Calculated properties

The neutral Mo(W) defect in tetragonal NbW2Mo5 in I4/mmm (32-atom supercell, referenced to the pure elements) was studied in PET-OMAD-S (machine-learned potential), where its energy of formation equals 0.03 eV. Within HSE06, orthorhombic CuInS2 (100) in Pnma (19.2 Å slab) is found to have an electron affinity of 4.82 eV. Experimentally, CuInS2 (chalcopyrite, I-42d) has an electron affinity of 4.04 eV. The neutral Va(O) defect (4-fold site) in monoclinic Ba2LuBiO6 in C2/m (30-atom supercell) was studied in r2SCAN, where its average outward breathing displacement of the defect's nearest neighbours equals 0.001 Å and its largest atomic shift in the host crystal equals 0.503 Å. Within HISS, tetragonal BaCuPS4 (100) in I-4 (10.1 Å slab) is found to have a computed minimum vertical band gap of 3.863 eV.